DFT results

Calculations on Ca4YTe5 [I4/mmm] with r2SCAN+rVV10 yield a 4d orbital population per Y atom (occupied states) of 2.2, a 5s orbital population per Te atom (occupied states) of 1.8, a centroid of the occupied Te 5s PDOS (E$_F$ = 0) of -12.30 eV, a 5p orbital population per Te atom (occupied states) of 5.2 and a centroid of the occupied Te 5p PDOS (E$_F$ = 0) of -3.88 eV. Calculations on Cu3ScS3 [R-3] with r2SCAN yield a 3d orbital population per Cu atom (occupied states) of 9.7, a band center ε_3d − E$_{VBM}$ of occupied Cu states of -2.46 eV, a 3d orbital population per Sc atom (occupied states) of 1.8, a 3p orbital population per S atom (occupied states) of 4.9 and a band center ε_3p − E$_{VBM}$ of occupied S states of -4.45 eV. With r2SCAN+rVV10, we obtain for Ba$_3$Sc$_2$O$_5$I$_2$ [#139] a 5p orbital population per Ba atom (occupied states) of 5.9, a band center ε_5p − E$_{VBM}$ of occupied Ba states of -10.96 eV, a 3d orbital population per Sc atom (occupied states) of 1.3, a band center ε_3d − E$_{VBM}$ of occupied Sc states of -2.31 eV, a 2p orbital population per O atom (occupied states) of 5.2 and a band center ε_2p − E$_{VBM}$ of occupied O states of -1.79 eV. Calculations on VCoNiAl [#216] with r2SCAN yield a 3p orbital population per Al atom (occupied states) of 2.7 and a centroid of the occupied Al 3p PDOS (E$_F$ = 0) of -3.88 eV. Calculations on LaGaBr$_4$ [#12] with r2SCAN+rVV10 yield a 5d orbital population per La atom (occupied states) of 1.6, a 4f orbital population per La atom (occupied states) of 0.2, a band center ε_4f − E$_{VBM}$ of occupied La states of -1.83 eV, a 4s orbital population per Ga atom (occupied states) of 2.0, a band center ε_4s − E$_{VBM}$ of occupied Ga states of -2.75 eV and a 4p orbital population per Ga atom (occupied states) of 0.9. With r2SCAN, we obtain for CaAu4ZnIn2 [R-3m] a 5p orbital population per In atom (occupied states) of 2.6 and a centroid of the occupied In 5p PDOS (E$_F$ = 0) of -3.38 eV. With r2SCAN+U, we obtain for ZnNiVO(PO4)2 [Pnma] a 3p orbital population per P atom (occupied states) of 1.0, a band center ε_3p − E$_{VBM}$ of occupied P states of -6.42 eV, a 2p orbital population per O atom (occupied states) of 5.0 and a band center ε_2p − E$_{VBM}$ of occupied O states of -4.18 eV. With r2SCAN+rVV10, we obtain for Rb3GdI6 [C2] a 4p orbital population per Rb atom (occupied states) of 6.0, a band center ε_4p − E$_{VBM}$ of occupied Rb states of -9.60 eV, a 5d orbital population per Gd atom (occupied states) of 1.8, a 4f orbital population per Gd atom (occupied states) of 7.1, a band center ε_4f − E$_{VBM}$ of occupied Gd states of -4.29 eV and a 5p orbital population per I atom (occupied states) of 5.5.